Simulation summary

With PBEsol on r2SCAN geometries, we obtain for one impact of a neutral 35 eV Ar atom on fluorinated monoclinic HfO2(-111) surface with 18.3 F atoms per nm² (incident along the normal, aimed at a point 0.1 Å from the highest Hf atom, on a line that passes 0.54 Å from F 1.8 Å above the top and 0.10 Å from Hf at the top, slab at 0 K, at the moment of the greatest force on the projectile) (remark: not checked against measurements; one trajectory, not a mean) a relative potential energy (reference: substrate at rest, projectile far from the surface) of 11.61 eV.
Calculations on the gas-phase dissociative electron attachment e⁻ + CoF(CO)3 → CoF(CO)2⁻ + CO with B2GP-PLYP-D3(BJ)//ωB97X-D3(BJ) (remark: not checked against measurements; a ground state's spin is unsure; spin-contaminated) yield a thermodynamic threshold (T = 0 K) of -0.59 eV.
Calculations on S_{O} in bixbyite indium(III) oxide [Ia-3] (charge +3, spin 1/2, about C1 symmetry, nucleus: In with 6 O at 2.11 to 2.22 Å, 4.84 Å from the atom with the most spin) with PBEsol on HSE06 geometries (remark: this charge is never the stable one) yield a CQ(¹¹⁵In) of -101 MHz and a Voronoi spin population of the atom of 0.003 electrons.
With ωB97M-V/C-PCM//B3LYP-D4, we obtain for Ge–O bond cleavage in GeCl(OH)2-OGeH3 (a cluster model of GeO2) by HCl in aqueous solution (3 further explicit waters, etchant at 1 mol/L, its parts already together, associative path) (remark: this method missed its lab check; the change with temperature is unreliable) a log10 of the per-bond transition state theory rate in s⁻¹ at 80 °C with 1 M preformed etchant complex of 7.0.
With binary-encounter-Bethe (BEB) theory on Hartree-Fock orbitals with an ωB97M-V threshold, we obtain for gaseous WF5(NH2) (name: amidopentafluorotungsten) (remark: not checked against measurements; Hartree-Fock's electronic state may differ from DFT's) a total electron-impact ionization cross section at 100 eV of 9.91 Å², a total electron-impact ionization cross section at 200 eV of 9.26 Å², a total electron-impact ionization cross section at 500 eV of 6.19 Å² and a total electron-impact ionization cross section at 1000 eV of 3.96 Å².
With PBE0-D3(BJ), we obtain for the gas-phase reaction SnMe3(tBu) → SnHMe3 + Me2C=CH2 (remark: not checked against measurements) an enthalpy of reaction at 298 K of 91.8 kJ/mol and a molar reaction entropy Δ_rS_m at 298 K and 1 bar of 173 J/(mol K).
Calculations on CH3CH2CH2* dissociation to CH3CHCH2* + H* at the (321) surface of molybdenum with r2SCAN+rVV10//rev-vdW-DF2 (remark: the same calculation in rev-vdW-DF2 missed its lab check) yield a forward activation barrier from the adsorbed reactant of 0.16 eV.
With r2SCAN-D4//ωB97X-D3(BJ), we obtain for gaseous Se(OEt)⁺ (triplet, cation of: ethoxoselenium) (remark: the singlet is spin-contaminated, so the true gap is probably about twice this) an electronic energy difference (singlet minus triplet) of 0.24 eV.
With RPBE//r2SCAN+rVV10, we obtain for the reaction SiH2Cl* → SiH2* + Cl* (decomposition of an adsorbed fragment; the group's Cl moves to a surface Si atom that is three or more bonds from its site, and its Si atom bonds to a surface Si atom that is two bonds from its site) at the two atoms of one dimer (Si-SiH2Cl and Si-Cl) on otherwise clean Si(001)-2×1 with one C atom occupying the closest equivalent top site that is not bonded to the site (2.36 nm² cell) (remark: not checked against measurements) a ΔEr to the product at the lowest-energy site found of -0.57 eV.
Calculations on perovskite SrTiO3 with 4 Ba for Sr in 8 formula units (one quasi-random cell, (001) film at +3% biaxial strain, space group Ama2, pseudocubic axes a ≤ b) with LDA (remark: the same calculation in r2SCAN+rVV10 missed its lab check; for one orientation of the dopants; the cell is polar, so this may be a frozen ferroelectric's response; r2SCAN+rVV10 missed a lab check of how strain shifts anatase's soft mode; omits the quantum motion that keeps real SrTiO3 non-polar) yield a frequency of the soft mode polarized along a of 136 cm-1, an ω_soft (E ∥ b) of 136 cm-1, a soft-mode wavenumber along c of 148 cm-1, a fraction of the a-axis ionic permittivity due to the soft mode of 0.18, a b-axis soft-mode contribution normalized to the b-axis ionic dielectric constant of 0.18 and a fraction of the c-axis ionic permittivity due to the soft mode of 0.25.
Calculations on gaseous OsO2F⁻ (singlet, anion of: fluorodioxoosmium) with r2SCAN-D4//ωB97X-D3(BJ) yield a singlet–triplet splitting ΔEST (triplet minus singlet, no ZPE) of 0.22 eV.
With harmonic transition-state theory on optB88-vdW//rev-vdW-DF2, we obtain for the elementary step SiICH2CHCH2* → CH2CHCH2* + SiI* on Ni-terminated δ-phase Ni2Si(100) (b < a < c setting) (remark: the same calculation in rev-vdW-DF2 missed its lab check on barriers; a bond is so stretched that an adsorbate may be little more than its pieces; the saddle has no imaginary mode on a rigid slab; an earlier saddle may be higher) a log10(k_rev/s⁻¹) at 300 °C, per site at unit coverages of 7.3.